DFT results

HSE06 run on quartz (silica) [P3₂21], carbon at the oxygen position complexed with carbon at the silicon position (C_O–C_Si), charge +1, spin 1/2, about C1 symmetry, nucleus: O with 1 C at 1.33 Å and 1 Si at 1.67 Å, 1.33 Å from the atom with the most spin finished: smallest-magnitude principal value of the ¹⁷O hyperfine tensor = 10.1 MHz, ¹⁷O principal hyperfine coupling constant (middle by magnitude) = 12.3 MHz, ¹⁷O principal hyperfine coupling constant (largest in magnitude) = -79.5 MHz, core correction A1c to the ¹⁷O Fermi-contact hyperfine coupling = 23.8 MHz
CCSD(T)//ωB97X-D3(BJ) run on the gas-phase dissociative electron attachment e⁻ + SeBr4 → SeBr3 + Br⁻ (remark: not checked against measurements) finished: thermodynamic threshold energy at 0 K = -2.06 eV
RPBE run on hcp Ru(0001) / D022 Al3Nb(112) junction, layers listed bottom to top, 13:3 commensurate supercell, up to 2% strain, close-packed directions misaligned by 21° between successive crystals (remark: the same calculation in r2SCAN missed its lab check; an idealized interface) finished: work of adhesion between lower Ru and upper Al₃Nb = 3.43 J/m²
transition-state theory on optB88-vdW//r²SCAN+rVV10 run on clean (110) surface of tungsten, methoxo(methyl)bis(methylcyclopentadienyl)hafnium adsorbed on a full inhibitor layer of acetic acid (bound by AcOH → C2H3O2* + ½ H2; 7.4 per nm²), less one molecule per cell,, 10 Pa gas pressure, 1.48 nm² cell (remark: not checked against measurements; with estimated vibrations) finished: log10 θeq of the intact molecule at 250 °C, neglecting reactions = -8.7
ωB97M-V/SMD//B3LYP-D4 with no outer waters run on the aqueous equilibrium [Ca(H2O)9]²⁺ + C5H7O2⁻ ⇌ [Ca(C5H7O2)(H2O)5]⁺ + 4 H2O, ligand, in any protonation state: acetylacetonate (remark: this method missed its lab check; the method's mean absolute error on like measurements is 8.1 log units) finished: base-10 logarithm of the binding constant K at 25 °C = 13.2, standard molar Gibbs energy of reaction at 25 °C = -75.5 kJ/mol
r2SCAN run on Sn₃Ti₂ [Cmce], r2SCAN cell and atomic positions, with b > c > a finished: resistivity–mean free path product for transport along a, constant-λ approximation = 33.8 ×10⁻¹⁶ Ω m², product of bulk resistivity and electron mean free path for current along b, with constant mean free path = 56.9 ×10⁻¹⁶ Ω m², (ρ₀λ)_c, constant mean free path = 25.0 ×10⁻¹⁶ Ω m², ratio λ/⟨σ⟩ of mean free path to direction-averaged conductivity (constant λ) = 34.4 ×10⁻¹⁶ Ω m²
ωB97X-D3(BJ) run on gaseous Se(OMe)2⁺, doublet, cation of: dimethoxoselenium finished: Hirshfeld charge of the selenium atom = 0.70 e, lowest Hirshfeld charge on a single methoxo ligand = 0.14 e, maximum Hirshfeld charge among the OMe ligands = 0.15 e, Hirshfeld atomic spin population of selenium = 0.63, lowest Hirshfeld spin density on a single methoxy group = 0.17, highest sum of Hirshfeld atomic spin populations over one methoxido ligand = 0.19
r²SCAN+rVV10 run on rutile TiO₂ supercell (8 formula units) containing 1 oxygen vacancy and 2 La substituting for Ti, lowest-energy configuration found, (110) film under +2% biaxial strain, space group P1, ideal rutile axes with a ≤ b (remark: this method missed its lab check; the rutile cell is partly reconstructed; for one orientation of the dopants; r2SCAN+rVV10 missed a lab check of how strain shifts anatase's soft mode; undoped rutile TiO2 comes out much too soft) finished: frequency of the a-polarised soft phonon = 190 cm⁻¹, b-axis soft-mode frequency = 148 cm⁻¹, soft TO mode frequency for E ∥ c = 200 cm⁻¹, soft-mode fraction of the ionic dielectric constant along a = 0.12, fractional soft-mode contribution to ε_ion along b = 0.11, c-axis soft-mode contribution normalized to the c-axis ionic dielectric constant = 0.17